First-principles data

We ran DFT (PBE) on NaNSiO (R3m) (remark: doubtful: the gap is so narrow that the bands may be crossed or inverted) and found that its computed bandgap energy is 0.1 eV.
When ordered Mg0.5Zn0.5S0.5Se0.5 (R3m, No. 160) is calculated with r²SCAN+rVV10, the computed bandgap energy is 2.3 eV.